Calculated properties

DFT (r2SCAN) predicts that ScMg2Zr2 [I4/mmm, no. 139] has a colour CIELAB (L*) of 81, a colour CIELAB (a*) of 1, a colour CIELAB (b*) of 2 and a colour CIELAB (C*) of 2.

DFT (r2SCAN) predicts that LaMg2Pd9 [P4/mmm] has a colour CIELAB (L*) of 77, a colour CIELAB (a*) of -3, a colour CIELAB (b*) of -3 and a colour CIELAB (C*) of 4.

DFT (r2SCAN) gives Rh2IrZn [P4/mmm] a colour CIELAB (L*) of 88, a colour CIELAB (a*) of -2, a colour CIELAB (b*) of 1 and a colour CIELAB (C*) of 2.

DFT (r2SCAN) predicts that Sr3In4Sn4 [Immm] has a colour CIELAB (L*) of 81, a colour CIELAB (a*) of 3, a colour CIELAB (b*) of -1 and a colour CIELAB (C*) of 3.